{"compound": "Ba₂Cu₃O₈Y", "space_group": "P4/mmm", "system": "cesium atom occupying a barium lattice site (CsBa), 1-in-4 replacement", "method": "r²SCAN", "DOS within ~0.4 eV of EF [states/eV per atom]": 0.541}